Simulation summary

magnesium cadmium mercury telluride Mg3Cd2HgTe6 (Cm), ε_[100] = -3%, uniaxial by M06-SX → theoretical band gap 1.9 eV
hafnium titanium palladium antimonide HfTi2Pd4Sb4 (Ama2) by r²SCAN → me* 1.12 m₀
Y6CuAuAl4 (I4/mmm) by PBEsol → lowest optical phonon frequency at Γ (imaginary shown as negative) 39.40 cm-1
ordered BaSi0.25Ge0.75 (Cm) by SevenNet-l3i5 (machine-learned potential) → volume per atom 34 A^3/atom